Relaxed structures from a DFT study of an adlayer of Al(CH3) on Al/Ir-terminated IrAl(110)

They can include metastable forms and reference structures, such as a clean host or a free molecule. Learned potentials proposed many of the starting structures, and made any amorphous part.

A slab (Al33CH3Ir32), relaxed in rev-vdW-DF2 with the first 32 atoms held:
69
Lattice="10.4141 0 0 -3.4714 9.8185 0 0 0 25" pbc="T T F"
Ir 0.868 1.227 6
Al 3.471 1.227 6
Ir 6.075 1.227 6
Al 8.678 1.227 6
Al 0 3.682 6
Ir 2.603 3.682 6
Al 5.207 3.682 6
Ir 7.81 3.682 6
Ir -0.868 6.136 6
Al 1.736 6.136 6
Ir 4.339 6.136 6
Al 6.943 6.136 6
Al -1.736 8.591 6
Ir 0.868 8.591 6
Al 3.471 8.591 6
Ir 6.075 8.591 6
Al 0 0 8.126
Ir 2.603 0 8.126
Al 5.207 0 8.126
Ir 7.81 0 8.126
Ir -0.868 2.455 8.126
Al 1.736 2.455 8.126
Ir 4.339 2.455 8.126
Al 6.943 2.455 8.126
Al -1.736 4.909 8.126
Ir 0.868 4.909 8.126
Al 3.471 4.909 8.126
Ir 6.075 4.909 8.126
Ir -2.603 7.364 8.126
Al 0 7.364 8.126
Ir 2.603 7.364 8.126
Al 5.207 7.364 8.126
Ir 0.85 1.235 10.209
Ir 6.079 1.226 10.197
Ir 2.59 3.696 10.209
Ir 7.824 3.668 10.209
Ir -0.85 6.128 10.209
Ir 4.335 6.138 10.198
Ir 0.871 8.588 10.197
Ir 6.072 8.595 10.198
Al 3.475 1.225 10.275
Al 8.671 1.217 10.275
Al 0 3.682 10.311
Al 5.207 3.682 10.266
Al 1.743 6.147 10.275
Al 6.939 6.139 10.275
Al -1.736 8.591 10.266
Al 3.471 8.591 10.277
Ir 7.811 0.001 12.285
Ir 4.365 2.46 12.273
Ir 6.049 4.905 12.274
Ir -2.608 7.39 12.273
Ir 2.603 7.363 12.286
Ir -0.864 9.792 12.273
Al 1.795 2.413 12.427
Ir -0.864 2.459 12.37
Ir 0.865 4.904 12.37
Al 8.62 4.951 12.426
Al 5.202 0.004 12.518
Al 3.457 4.902 12.549
Al 5.212 7.36 12.518
Al 0.002 0.016 12.55
Al 6.957 2.462 12.551
Al -0.002 7.348 12.55
Al 0.001 3.68 14.335
C 0.006 3.694 16.286
H -0.563 2.846 16.695
H 1.036 3.641 16.671
H -0.443 4.627 16.665

A slab (Al35C3H9Ir32), relaxed in rev-vdW-DF2 with the first 32 atoms held:
79
Lattice="10.4141 0 0 -3.4714 9.8185 0 0 0 25" pbc="T T F"
Ir 0.868 1.227 6
Al 3.471 1.227 6
Ir 6.075 1.227 6
Al 8.678 1.227 6
Al 0 3.682 6
Ir 2.603 3.682 6
Al 5.207 3.682 6
Ir 7.81 3.682 6
Ir -0.868 6.136 6
Al 1.736 6.136 6
Ir 4.339 6.136 6
Al 6.943 6.136 6
Al -1.736 8.591 6
Ir 0.868 8.591 6
Al 3.471 8.591 6
Ir 6.075 8.591 6
Al 0 0 8.126
Ir 2.603 0 8.126
Al 5.207 0 8.126
Ir 7.81 0 8.126
Ir -0.868 2.455 8.126
Al 1.736 2.455 8.126
Ir 4.339 2.455 8.126
Al 6.943 2.455 8.126
Al -1.736 4.909 8.126
Ir 0.868 4.909 8.126
Al 3.471 4.909 8.126
Ir 6.075 4.909 8.126
Ir -2.603 7.364 8.126
Al 0 7.364 8.126
Ir 2.603 7.364 8.126
Al 5.207 7.364 8.126
Ir 0.882 1.224 10.216
Ir 6.094 1.211 10.207
Ir 2.584 3.694 10.208
Ir 7.815 3.68 10.202
Ir -0.867 6.129 10.214
Ir 4.307 6.161 10.236
Ir 0.89 8.582 10.238
Ir 6.069 8.591 10.217
Al 3.478 1.247 10.264
Al 8.687 1.246 10.271
Al -0.011 3.666 10.262
Al 5.212 3.674 10.262
Al 1.733 6.128 10.292
Al 6.94 6.121 10.264
Al -1.741 8.596 10.29
Al 3.474 8.594 10.293
Ir -0.87 2.483 12.293
Ir 4.348 2.459 12.276
Ir 6.101 4.882 12.28
Ir 2.574 0.01 12.366
Al 10.344 0.036 12.438
Ir 0.874 4.897 12.356
Al 3.527 4.861 12.435
Al 5.282 7.33 12.447
Ir -2.59 7.373 12.352
Al -0.004 7.361 12.361
Ir 4.312 9.807 12.355
Al 5.142 0.04 12.458
Al 6.944 2.437 12.542
Ir 2.618 7.355 12.509
Al 1.747 2.46 12.561
Al -1.72 4.937 12.574
Al -1.748 8.583 14.318
Al 1.636 5.995 14.37
Al 3.579 8.719 14.382
C 1.52 5.914 16.323
C -1.749 8.561 16.276
C 3.683 8.808 16.335
H 0.848 5.097 16.626
H 4.316 9.655 16.639
H 1.134 6.853 16.748
H -1.578 7.543 16.66
H -2.729 8.896 16.656
H -0.98 9.228 16.694
H 2.508 5.728 16.772
H 4.114 7.887 16.757
H 2.689 8.947 16.788

A slab (Al35C3H9Ir32), relaxed in rev-vdW-DF2 with the first 32 atoms held:
79
Lattice="10.4141 0 0 -3.4714 9.8185 0 0 0 25" pbc="T T F"
Ir 0.868 1.227 6
Al 3.471 1.227 6
Ir 6.075 1.227 6
Al 8.678 1.227 6
Al 0 3.682 6
Ir 2.603 3.682 6
Al 5.207 3.682 6
Ir 7.81 3.682 6
Ir -0.868 6.136 6
Al 1.736 6.136 6
Ir 4.339 6.136 6
Al 6.943 6.136 6
Al -1.736 8.591 6
Ir 0.868 8.591 6
Al 3.471 8.591 6
Ir 6.075 8.591 6
Al 0 0 8.126
Ir 2.603 0 8.126
Al 5.207 0 8.126
Ir 7.81 0 8.126
Ir -0.868 2.455 8.126
Al 1.736 2.455 8.126
Ir 4.339 2.455 8.126
Al 6.943 2.455 8.126
Al -1.736 4.909 8.126
Ir 0.868 4.909 8.126
Al 3.471 4.909 8.126
Ir 6.075 4.909 8.126
Ir -2.603 7.364 8.126
Al 0 7.364 8.126
Ir 2.603 7.364 8.126
Al 5.207 7.364 8.126
Ir 0.86 1.225 10.214
Ir 6.067 1.239 10.216
Ir 2.588 3.7 10.238
Ir 7.828 3.667 10.208
Ir -0.834 6.114 10.236
Ir 4.317 6.149 10.207
Ir 0.87 8.586 10.217
Ir 6.072 8.595 10.202
Al 3.477 1.224 10.29
Al 8.668 1.212 10.262
Al -0.007 3.677 10.292
Al 5.223 3.695 10.264
Al 1.737 6.14 10.293
Al 6.933 6.139 10.262
Al -1.75 8.584 10.264
Al 3.486 8.606 10.271
Ir 7.838 0.008 12.293
Ir 6.076 4.919 12.276
Ir 7.776 7.379 12.28
Ir 2.607 0.016 12.352
Ir 4.358 2.43 12.366
Al 1.734 2.45 12.36
Ir 9.532 2.456 12.357
Al 8.614 4.945 12.435
Ir 2.602 7.335 12.355
Al -0.058 7.423 12.446
Al 1.793 9.764 12.438
Ir 0.854 4.92 12.509
Al 3.53 4.861 12.458
Al 5.19 7.359 12.542
Al 0.021 0.024 12.574
Al 6.944 2.467 12.561
Al 3.465 1.214 14.318
Al -0.098 3.539 14.37
Al 1.819 6.282 14.382
C 3.44 1.209 16.276
C -0.124 3.397 16.322
C 1.864 6.413 16.334
H -0.679 2.497 16.627
H 2.45 7.294 16.639
H 4.209 0.517 16.659
H 2.466 0.868 16.661
H 3.652 2.207 16.69
H 0.893 3.332 16.738
H -0.613 4.271 16.781
H 2.325 5.524 16.791
H 0.851 6.512 16.754

A slab (Al35C3H9Ir32), relaxed in rev-vdW-DF2 with the first 32 atoms held:
79
Lattice="10.4141 0 0 -3.4714 9.8185 0 0 0 25" pbc="T T F"
Ir 0.868 1.227 6
Al 3.471 1.227 6
Ir 6.075 1.227 6
Al 8.678 1.227 6
Al 0 3.682 6
Ir 2.603 3.682 6
Al 5.207 3.682 6
Ir 7.81 3.682 6
Ir -0.868 6.136 6
Al 1.736 6.136 6
Ir 4.339 6.136 6
Al 6.943 6.136 6
Al -1.736 8.591 6
Ir 0.868 8.591 6
Al 3.471 8.591 6
Ir 6.075 8.591 6
Al 0 0 8.126
Ir 2.603 0 8.126
Al 5.207 0 8.126
Ir 7.81 0 8.126
Ir -0.868 2.455 8.126
Al 1.736 2.455 8.126
Ir 4.339 2.455 8.126
Al 6.943 2.455 8.126
Al -1.736 4.909 8.126
Ir 0.868 4.909 8.126
Al 3.471 4.909 8.126
Ir 6.075 4.909 8.126
Ir -2.603 7.364 8.126
Al 0 7.364 8.126
Ir 2.603 7.364 8.126
Al 5.207 7.364 8.126
Ir 0.871 1.224 10.202
Ir 6.073 1.233 10.217
Ir 2.625 3.669 10.207
Ir 7.777 3.704 10.236
Ir 4.355 6.119 10.238
Ir -0.886 6.151 10.208
Ir 0.876 8.579 10.216
Ir 6.082 8.593 10.214
Al 3.456 1.213 10.271
Al 8.693 1.235 10.264
Al 0.009 3.68 10.262
Al 5.205 3.679 10.293
Al 1.719 6.124 10.264
Al 6.949 6.142 10.292
Al -1.725 8.607 10.262
Al 3.465 8.594 10.29
Ir -0.833 2.439 12.28
Ir 0.867 4.9 12.276
Ir -0.895 9.811 12.293
Al 5.149 0.054 12.437
Al 7 2.395 12.446
Ir 4.34 2.484 12.355
Al -1.672 4.873 12.435
Ir -2.59 7.362 12.357
Ir 2.584 7.388 12.366
Al 5.208 7.369 12.361
Ir 4.335 9.802 12.352
Al 1.753 2.459 12.542
Ir 6.088 4.898 12.509
Al 3.412 4.958 12.458
Al -0.002 7.351 12.561
Al 6.922 9.795 12.574
Al 3.474 8.606 14.318
Al 5.124 3.536 14.382
Al 7.041 6.279 14.37
C 5.083 3.402 16.334
C 7.07 6.419 16.322
C 3.488 8.62 16.276
H 4.504 2.517 16.639
H 7.612 7.327 16.627
H 6.053 6.467 16.743
H 3.129 7.668 16.696
H 4.501 8.815 16.664
H 2.832 9.423 16.651
H 6.098 3.31 16.752
H 4.615 4.288 16.792
H 7.574 5.552 16.777

A slab (Al35C3H9Ir32), relaxed in rev-vdW-DF2 with the first 32 atoms held:
79
Lattice="10.4141 0 0 -3.4714 9.8185 0 0 0 25" pbc="T T F"
Ir 0.868 1.227 6
Al 3.471 1.227 6
Ir 6.075 1.227 6
Al 8.678 1.227 6
Al 0 3.682 6
Ir 2.603 3.682 6
Al 5.207 3.682 6
Ir 7.81 3.682 6
Ir -0.868 6.136 6
Al 1.736 6.136 6
Ir 4.339 6.136 6
Al 6.943 6.136 6
Al -1.736 8.591 6
Ir 0.868 8.591 6
Al 3.471 8.591 6
Ir 6.075 8.591 6
Al 0 0 8.126
Ir 2.603 0 8.126
Al 5.207 0 8.126
Ir 7.81 0 8.126
Ir -0.868 2.455 8.126
Al 1.736 2.455 8.126
Ir 4.339 2.455 8.126
Al 6.943 2.455 8.126
Al -1.736 4.909 8.126
Ir 0.868 4.909 8.126
Al 3.471 4.909 8.126
Ir 6.075 4.909 8.126
Ir -2.603 7.364 8.126
Al 0 7.364 8.126
Ir 2.603 7.364 8.126
Al 5.207 7.364 8.126
Ir 0.871 1.224 10.202
Ir 6.073 1.233 10.217
Ir 2.625 3.669 10.207
Ir 7.777 3.704 10.236
Ir 4.355 6.119 10.238
Ir -0.886 6.151 10.208
Ir 0.876 8.579 10.216
Ir 6.082 8.593 10.214
Al 3.456 1.213 10.271
Al 8.692 1.235 10.264
Al 0.009 3.68 10.262
Al 5.205 3.679 10.293
Al 1.719 6.124 10.264
Al 6.949 6.142 10.292
Al -1.725 8.607 10.261
Al 3.465 8.594 10.29
Ir -0.834 2.439 12.281
Ir 0.867 4.9 12.276
Ir -0.895 9.811 12.293
Al 5.149 0.054 12.438
Al 7 2.395 12.447
Ir 4.341 2.484 12.355
Al -1.672 4.873 12.435
Ir -2.59 7.362 12.356
Ir 2.584 7.388 12.365
Al 5.208 7.368 12.361
Ir 4.335 9.802 12.353
Al 1.753 2.459 12.542
Ir 6.088 4.899 12.509
Al 3.412 4.958 12.458
Al -0.002 7.351 12.561
Al 6.922 9.795 12.574
Al 3.474 8.604 14.318
Al 5.121 3.538 14.383
Al 7.043 6.279 14.371
C 5.077 3.405 16.335
C 7.072 6.426 16.322
C 3.483 8.609 16.276
H 4.429 2.571 16.641
H 7.689 7.285 16.626
H 6.085 3.224 16.743
H 6.058 6.571 16.729
H 3.263 7.612 16.687
H 4.453 8.948 16.671
H 2.711 9.301 16.652
H 4.694 4.326 16.801
H 7.488 5.52 16.791

A slab (Al36C4H12Ir32), relaxed in rev-vdW-DF2 with the first 32 atoms held:
84
Lattice="10.4141 0 0 -3.4714 9.8185 0 0 0 25" pbc="T T F"
Ir 0.868 1.227 6
Al 3.471 1.227 6
Ir 6.075 1.227 6
Al 8.678 1.227 6
Al 0 3.682 6
Ir 2.603 3.682 6
Al 5.207 3.682 6
Ir 7.81 3.682 6
Ir -0.868 6.136 6
Al 1.736 6.136 6
Ir 4.339 6.136 6
Al 6.943 6.136 6
Al -1.736 8.591 6
Ir 0.868 8.591 6
Al 3.471 8.591 6
Ir 6.075 8.591 6
Al 0 0 8.126
Ir 2.603 0 8.126
Al 5.207 0 8.126
Ir 7.81 0 8.126
Ir -0.868 2.455 8.126
Al 1.736 2.455 8.126
Ir 4.339 2.455 8.126
Al 6.943 2.455 8.126
Al -1.736 4.909 8.126
Ir 0.868 4.909 8.126
Al 3.471 4.909 8.126
Ir 6.075 4.909 8.126
Ir -2.603 7.364 8.126
Al 0 7.364 8.126
Ir 2.603 7.364 8.126
Al 5.207 7.364 8.126
Ir 0.868 1.227 10.206
Ir 6.075 1.227 10.218
Ir 2.601 3.679 10.214
Ir 7.779 3.704 10.242
Ir -0.868 6.137 10.218
Ir 0.9 8.568 10.242
Ir 6.077 8.594 10.214
Al 3.454 1.215 10.26
Al 8.696 1.24 10.26
Al -0.006 3.661 10.26
Al 5.206 3.674 10.28
Al 1.728 6.133 10.28
Ir 4.339 6.137 10.255
Al 6.95 6.14 10.28
Al -1.73 8.612 10.26
Al 3.472 8.599 10.28
Ir 2.574 0.021 12.293
Ir -0.838 2.434 12.293
Ir 4.344 2.471 12.345
Ir 0.882 4.92 12.345
Ir 7.796 7.353 12.345
Ir 4.334 9.802 12.345
Al 5.149 0.061 12.444
Al 7 2.393 12.444
Al -1.659 4.876 12.444
Al 3.465 4.9 12.37
Al -0.077 7.397 12.445
Al 5.213 7.373 12.371
Ir 6.098 4.892 12.509
Ir 2.58 7.381 12.509
Al 1.753 2.479 12.566
Al 6.925 9.793 12.567
Al 5.119 3.529 14.368
Al 1.625 6.001 14.368
Al 7.057 6.27 14.368
Al 3.557 8.746 14.369
C 5.039 3.416 16.324
C 1.526 5.896 16.323
C 7.164 6.365 16.324
C 3.633 8.865 16.324
H 4.498 2.507 16.628
H 1.135 4.914 16.631
H 7.616 7.32 16.633
H 4.135 9.796 16.625
H 7.795 5.55 16.713
H 0.84 6.668 16.712
H 6.045 3.386 16.77
H 4.513 4.282 16.758
H 2.501 6.049 16.81
H 6.179 6.276 16.808
H 4.197 8.023 16.757
H 2.627 8.852 16.773

A slab (Al36C4H12Ir32), relaxed in rev-vdW-DF2 with the first 32 atoms held:
84
Lattice="10.4141 0 0 -3.4714 9.8185 0 0 0 25" pbc="T T F"
Ir 0.868 1.227 6
Al 3.471 1.227 6
Ir 6.075 1.227 6
Al 8.678 1.227 6
Al 0 3.682 6
Ir 2.603 3.682 6
Al 5.207 3.682 6
Ir 7.81 3.682 6
Ir -0.868 6.136 6
Al 1.736 6.136 6
Ir 4.339 6.136 6
Al 6.943 6.136 6
Al -1.736 8.591 6
Ir 0.868 8.591 6
Al 3.471 8.591 6
Ir 6.075 8.591 6
Al 0 0 8.126
Ir 2.603 0 8.126
Al 5.207 0 8.126
Ir 7.81 0 8.126
Ir -0.868 2.455 8.126
Al 1.736 2.455 8.126
Ir 4.339 2.455 8.126
Al 6.943 2.455 8.126
Al -1.736 4.909 8.126
Ir 0.868 4.909 8.126
Al 3.471 4.909 8.126
Ir 6.075 4.909 8.126
Ir -2.603 7.364 8.126
Al 0 7.364 8.126
Ir 2.603 7.364 8.126
Al 5.207 7.364 8.126
Ir 0.85 1.241 10.212
Ir 6.089 1.213 10.238
Ir 2.621 3.668 10.212
Ir 7.796 3.696 10.238
Ir 4.354 6.122 10.238
Ir -0.885 6.151 10.212
Ir 0.885 8.577 10.212
Ir 6.061 8.605 10.238
Al 3.451 1.21 10.26
Al 8.686 1.229 10.282
Al 0.021 3.699 10.26
Al 5.2 3.68 10.282
Al 1.715 6.119 10.26
Al 6.95 6.139 10.282
Al -1.715 8.608 10.26
Al 3.464 8.589 10.282
Ir 2.603 0 12.287
Ir 0.868 4.909 12.287
Ir -0.854 2.428 12.355
Ir 4.325 2.481 12.355
Al 6.942 2.455 12.365
Ir -2.589 7.337 12.355
Ir 2.589 7.39 12.355
Al 5.207 7.364 12.365
Al 5.143 0.05 12.451
Ir 7.81 0 12.498
Al -1.672 4.859 12.451
Ir 6.075 4.909 12.498
Al 3.408 4.959 12.451
Al -3.408 9.769 12.452
Al 1.736 2.455 12.558
Al 0 7.364 12.558
Al 8.768 1.365 14.369
Al 5.114 3.547 14.369
Al 7.036 6.272 14.369
Al 3.381 8.454 14.369
C 8.811 1.496 16.324
C 5.066 3.421 16.325
C 7.083 6.398 16.325
C 3.337 8.323 16.324
H 4.574 2.485 16.63
H 9.23 2.468 16.627
H 7.575 7.335 16.63
H 2.917 7.351 16.627
H 9.452 0.708 16.753
H 7.813 1.391 16.776
H 6.072 3.447 16.769
H 4.494 4.258 16.758
H 7.654 5.561 16.759
H 6.076 6.373 16.768
H 4.336 8.427 16.776
H 2.698 9.112 16.753

A slab (Al36C4H12Ir32), relaxed in rev-vdW-DF2 with the first 32 atoms held:
84
Lattice="10.4141 0 0 -3.4714 9.8185 0 0 0 25" pbc="T T F"
Ir 0.868 1.227 6
Al 3.471 1.227 6
Ir 6.075 1.227 6
Al 8.678 1.227 6
Al 0 3.682 6
Ir 2.603 3.682 6
Al 5.207 3.682 6
Ir 7.81 3.682 6
Ir -0.868 6.136 6
Al 1.736 6.136 6
Ir 4.339 6.136 6
Al 6.943 6.136 6
Al -1.736 8.591 6
Ir 0.868 8.591 6
Al 3.471 8.591 6
Ir 6.075 8.591 6
Al 0 0 8.126
Ir 2.603 0 8.126
Al 5.207 0 8.126
Ir 7.81 0 8.126
Ir -0.868 2.455 8.126
Al 1.736 2.455 8.126
Ir 4.339 2.455 8.126
Al 6.943 2.455 8.126
Al -1.736 4.909 8.126
Ir 0.868 4.909 8.126
Al 3.471 4.909 8.126
Ir 6.075 4.909 8.126
Ir -2.603 7.364 8.126
Al 0 7.364 8.126
Ir 2.603 7.364 8.126
Al 5.207 7.364 8.126
Ir 0.861 1.218 10.216
Ir 6.082 1.237 10.216
Ir 2.611 3.691 10.216
Ir 7.804 3.672 10.216
Ir -0.861 6.146 10.216
Ir 4.332 6.127 10.216
Ir 0.861 8.581 10.216
Ir 6.082 8.601 10.216
Al 3.471 1.227 10.29
Al 8.679 1.228 10.27
Al 0 3.682 10.29
Al 5.207 3.681 10.27
Al 1.736 6.137 10.27
Al 6.943 6.136 10.29
Al -1.736 8.59 10.27
Al 3.471 8.591 10.29
Ir 2.607 0.004 12.367
Al 5.207 0 12.357
Ir 4.334 2.447 12.37
Ir -0.863 2.462 12.37
Al 1.736 2.454 12.357
Al -1.736 4.909 12.357
Ir 0.865 4.905 12.367
Ir 6.078 4.913 12.367
Ir 2.608 7.371 12.37
Al 5.207 7.364 12.357
Ir 7.806 7.356 12.37
Ir 4.336 9.814 12.367
Al 0 0 12.596
Al 6.943 2.455 12.596
Al 3.471 4.909 12.596
Al 0 7.364 12.596
Al 3.47 1.223 14.323
Al 0.003 3.685 14.323
Al 6.941 6.132 14.323
Al 3.474 8.594 14.323
C 3.455 1.193 16.283
C 0.026 3.71 16.283
C 6.924 6.101 16.283
C 3.492 8.619 16.283
H 3.895 0.254 16.657
H 2.422 1.242 16.663
H 4.021 2.033 16.713
H -0.58 2.899 16.713
H 1.057 3.606 16.657
H -0.362 4.67 16.662
H 7.37 5.165 16.657
H 5.89 6.142 16.662
H 7.483 6.945 16.714
H 2.878 7.812 16.711
H 4.521 8.504 16.66
H 3.112 9.581 16.662

A slab (Al36C4H12Ir32), relaxed in rev-vdW-DF2 with the first 32 atoms held:
84
Lattice="10.4141 0 0 -3.4714 9.8185 0 0 0 25" pbc="T T F"
Ir 0.868 1.227 6
Al 3.471 1.227 6
Ir 6.075 1.227 6
Al 8.678 1.227 6
Al 0 3.682 6
Ir 2.603 3.682 6
Al 5.207 3.682 6
Ir 7.81 3.682 6
Ir -0.868 6.136 6
Al 1.736 6.136 6
Ir 4.339 6.136 6
Al 6.943 6.136 6
Al -1.736 8.591 6
Ir 0.868 8.591 6
Al 3.471 8.591 6
Ir 6.075 8.591 6
Al 0 0 8.126
Ir 2.603 0 8.126
Al 5.207 0 8.126
Ir 7.81 0 8.126
Ir -0.868 2.455 8.126
Al 1.736 2.455 8.126
Ir 4.339 2.455 8.126
Al 6.943 2.455 8.126
Al -1.736 4.909 8.126
Ir 0.868 4.909 8.126
Al 3.471 4.909 8.126
Ir 6.075 4.909 8.126
Ir -2.603 7.364 8.126
Al 0 7.364 8.126
Ir 2.603 7.364 8.126
Al 5.207 7.364 8.126
Ir 0.861 1.218 10.216
Ir 6.082 1.237 10.216
Ir 2.611 3.691 10.216
Ir 7.804 3.672 10.216
Ir -0.861 6.146 10.216
Ir 4.332 6.127 10.216
Ir 0.861 8.581 10.216
Ir 6.082 8.601 10.216
Al 3.471 1.227 10.29
Al 8.679 1.228 10.27
Al 0 3.682 10.29
Al 5.207 3.682 10.27
Al 1.736 6.137 10.27
Al 6.943 6.136 10.29
Al -1.736 8.591 10.27
Al 3.471 8.591 10.29
Ir 2.607 0.005 12.368
Al 5.206 0 12.357
Ir 4.335 2.449 12.369
Ir -0.864 2.461 12.369
Al 1.735 2.455 12.357
Al -1.736 4.91 12.357
Ir 0.864 4.904 12.368
Ir 6.078 4.914 12.368
Ir 2.607 7.37 12.369
Al 5.206 7.364 12.357
Ir 7.806 7.358 12.369
Ir 4.335 9.813 12.368
Al 0 0 12.596
Al 6.942 2.455 12.596
Al 3.471 4.909 12.596
Al -0.001 7.364 12.596
Al 3.469 1.227 14.323
Al 0 3.684 14.323
Al 6.94 6.136 14.323
Al 3.47 8.594 14.323
C 3.469 1.212 16.283
C 0.018 3.688 16.283
C 6.942 6.118 16.283
C 3.482 8.598 16.283
H 4.215 0.491 16.658
H 2.488 0.905 16.679
H 3.721 2.2 16.698
H -0.84 3.137 16.699
H 0.938 3.208 16.656
H 0.001 4.715 16.679
H 7.713 5.425 16.656
H 5.973 5.777 16.68
H 7.16 7.114 16.698
H 2.624 8.046 16.696
H 4.401 8.119 16.66
H 3.462 9.626 16.679

A slab (Al40C8H24Ir32), relaxed in rev-vdW-DF2 with the first 32 atoms held:
104
Lattice="10.4141 0 0 -3.4714 9.8185 0 0 0 25" pbc="T T F"
Ir 0.868 1.227 6
Al 3.471 1.227 6
Ir 6.075 1.227 6
Al 8.678 1.227 6
Al 0 3.682 6
Ir 2.603 3.682 6
Al 5.207 3.682 6
Ir 7.81 3.682 6
Ir -0.868 6.136 6
Al 1.736 6.136 6
Ir 4.339 6.136 6
Al 6.943 6.136 6
Al -1.736 8.591 6
Ir 0.868 8.591 6
Al 3.471 8.591 6
Ir 6.075 8.591 6
Al 0 0 8.126
Ir 2.603 0 8.126
Al 5.207 0 8.126
Ir 7.81 0 8.126
Ir -0.868 2.455 8.126
Al 1.736 2.455 8.126
Ir 4.339 2.455 8.126
Al 6.943 2.455 8.126
Al -1.736 4.909 8.126
Ir 0.868 4.909 8.126
Al 3.471 4.909 8.126
Ir 6.075 4.909 8.126
Ir -2.603 7.364 8.126
Al 0 7.364 8.126
Ir 2.603 7.364 8.126
Al 5.207 7.364 8.126
Al 3.47 1.228 10.23
Al 8.679 1.226 10.23
Al -0.001 3.682 10.23
Al 5.208 3.681 10.23
Al 1.737 6.135 10.23
Al 6.941 6.137 10.23
Al -1.735 8.59 10.23
Al 3.47 8.591 10.23
Ir 0.868 1.227 10.279
Ir 6.075 1.227 10.279
Ir 2.603 3.681 10.278
Ir 7.81 3.681 10.279
Ir -0.868 6.136 10.279
Ir 4.339 6.136 10.278
Ir 0.868 8.591 10.279
Ir 6.075 8.591 10.279
Al 5.188 0.012 12.357
Al 6.96 2.441 12.357
Al 1.717 2.467 12.357
Al 3.489 4.895 12.357
Al 8.659 4.921 12.357
Al 0.018 7.35 12.358
Al 5.188 7.376 12.357
Al -3.454 9.805 12.358
Ir 4.338 2.453 12.476
Ir 9.546 2.453 12.476
Ir 0.867 4.908 12.476
Ir 6.074 4.908 12.476
Ir 2.603 7.362 12.475
Ir 7.809 7.362 12.476
Ir -0.868 9.817 12.476
Ir 4.338 9.817 12.476
Al 8.837 1.113 14.401
Al 3.307 1.341 14.401
Al 5.366 3.567 14.401
Al -0.164 3.796 14.401
Al 1.895 6.022 14.4
Al 6.779 6.25 14.401
Al -1.577 8.477 14.401
Al 3.307 8.705 14.401
C 9.226 0.832 16.319
C 2.917 1.616 16.319
C 5.758 3.287 16.318
C -0.554 4.067 16.32
C 2.285 5.743 16.318
C 6.39 6.522 16.32
C -1.187 8.199 16.319
C 2.915 8.974 16.318
H 6.43 0.222 16.583
H -0.187 1.205 16.578
H 1.925 1.218 16.578
H 5.744 2.217 16.572
H 2.937 2.684 16.578
H 6.748 3.689 16.579
H 8.859 3.69 16.576
H 2.238 4.675 16.576
H -0.512 5.134 16.583
H 3.288 6.114 16.575
H 5.399 6.122 16.58
H -1.198 7.129 16.574
H 6.407 7.591 16.579
H -0.199 8.604 16.582
H 1.913 8.599 16.573
H 5.708 9.583 16.577
H 3.647 1.112 16.972
H 8.509 1.353 16.974
H 0.163 3.545 16.972
H 5.025 3.782 16.974
H 7.122 6.021 16.972
H 1.571 6.265 16.974
H 3.63 8.45 16.972
H -1.922 8.693 16.974

A slab (Al40C8H24Ir32), relaxed in rev-vdW-DF2 with the first 32 atoms held:
104
Lattice="10.4141 0 0 -3.4714 9.8185 0 0 0 25" pbc="T T F"
Ir 0.868 1.227 6
Al 3.471 1.227 6
Ir 6.075 1.227 6
Al 8.678 1.227 6
Al 0 3.682 6
Ir 2.603 3.682 6
Al 5.207 3.682 6
Ir 7.81 3.682 6
Ir -0.868 6.136 6
Al 1.736 6.136 6
Ir 4.339 6.136 6
Al 6.943 6.136 6
Al -1.736 8.591 6
Ir 0.868 8.591 6
Al 3.471 8.591 6
Ir 6.075 8.591 6
Al 0 0 8.126
Ir 2.603 0 8.126
Al 5.207 0 8.126
Ir 7.81 0 8.126
Ir -0.868 2.455 8.126
Al 1.736 2.455 8.126
Ir 4.339 2.455 8.126
Al 6.943 2.455 8.126
Al -1.736 4.909 8.126
Ir 0.868 4.909 8.126
Al 3.471 4.909 8.126
Ir 6.075 4.909 8.126
Ir -2.603 7.364 8.126
Al 0 7.364 8.126
Ir 2.603 7.364 8.126
Al 5.207 7.364 8.126
Al 3.473 1.227 10.227
Al 8.678 1.228 10.232
Al -0.001 3.682 10.227
Al 5.208 3.681 10.232
Al 1.737 6.136 10.227
Al 6.942 6.138 10.232
Al -1.736 8.592 10.227
Al 3.472 8.59 10.232
Ir 0.868 1.235 10.276
Ir 6.081 1.23 10.28
Ir 2.604 3.675 10.276
Ir 7.805 3.679 10.28
Ir -0.868 6.144 10.276
Ir 4.345 6.14 10.28
Ir 0.868 8.584 10.276
Ir 6.069 8.588 10.28
Al 10.403 0.016 12.329
Al 3.483 4.894 12.329
Al 8.667 4.925 12.329
Al 1.747 9.803 12.329
Ir 2.605 0.002 12.442
Al 1.736 2.455 12.412
Al 6.943 2.455 12.388
Ir 0.866 4.908 12.442
Al 0 7.364 12.412
Al 5.207 7.364 12.388
Ir 4.339 2.446 12.473
Ir -0.867 2.464 12.473
Ir 6.077 4.911 12.492
Ir -2.601 7.377 12.473
Ir 2.601 7.351 12.473
Ir 4.338 9.817 12.492
Al 3.662 1.066 14.38
Al 8.752 1.194 14.414
Al 5.136 3.715 14.414
Al -0.189 3.843 14.38
Al 1.923 5.97 14.38
Al 7.022 6.107 14.414
Al 3.395 8.62 14.414
Al -1.921 8.758 14.38
C 4.062 0.645 16.266
C -0.578 4.26 16.27
C 2.311 5.525 16.263
C -2.299 9.199 16.267
H 1.222 0.469 16.418
C 8.814 1.239 16.386
C 5.083 3.666 16.386
H 2.263 4.436 16.411
H -0.53 5.345 16.439
C 7.102 6.177 16.385
C 3.323 8.546 16.385
H 0.544 9.378 16.432
H 5.068 0.986 16.541
H 8.832 3.918 16.552
H 3.314 5.861 16.551
H 7.115 8.861 16.562
H 8 6.699 16.736
H 2.428 8.023 16.74
H 8.815 0.235 16.822
H 7.932 1.77 16.784
H 9.704 1.761 16.756
H 4.195 3.144 16.761
H 5.967 3.134 16.779
H 5.084 4.67 16.824
H 7.102 5.181 16.838
H 6.229 6.722 16.785
H 4.198 8.001 16.779
H 3.325 9.542 16.84
H 3.355 1.112 16.968
H 0.135 3.792 16.965
H 1.598 5.98 16.967
H -1.58 8.743 16.964
